At the rev-vdW-DF2 level, an ordered monolayer of the amine C6H7N (R-NH2 → RNH2*, R = phenyl) on bare monoclinic WO3(001) (1.84 molecules per nm², 1 per cell) (remark: not checked against measurements) shows an energy of reaction per attached molecule starting from the unfunctionalised substrate and the gas (negative if downhill) of -1.51 eV and a monolayer formation energy per unit area from the uncoated surface and the gas (negative if favourable) of -2.8 eV/nm².

At the r2SCAN+rVV10 on rev-vdW-DF2 geometries level, an ordered monolayer of the sulfonic acid C8H18O3S (R-SO3H → RSO3* + ½ H2, R = octyl) on bare (110)-oriented molybdenum surface (4.09 molecules/nm², 2 per cell) (remark: not checked against measurements) shows an energy of reaction per attached molecule starting from the unfunctionalised substrate and the gas (negative if downhill) of -3.30 eV and a substrate workfunction (WF) before SAM deposition of 4.77 eV.

At the BEEF-vdW on rev-vdW-DF2 geometries level, an ordered monolayer of the amine C10H6F17N (R-NH2 → RNH2*, R = 1H,1H,2H,2H-perfluorodecyl) on pristine (111) face of Cu<sub>2</sub>O (1.61 molecules/nm², 1 per cell) (remark: not checked against measurements; a non-stoichiometric surface may be more stable; includes a rearrangement of the surface; the reference surface relaxed to a lower form) shows an energy of reaction per attached molecule starting from the unfunctionalised substrate and the gas (negative if downhill) of -2.19 eV.

At the BEEF-vdW on rev-vdW-DF2 geometries level, an ordered monolayer of the phosphonic acid C4H11O3P (R-PO(OH)2 → RPO3H* + ½ H2, R = butyl) on pristine (100) face of TiN (4.48 molecules/nm², 2 per cell) (remark: not checked against measurements) shows an energy of reaction per attached molecule starting from the unfunctionalised substrate and the gas (negative if downhill) of -2.83 eV and a substrate workfunction (WF) before SAM deposition of 3.14 eV.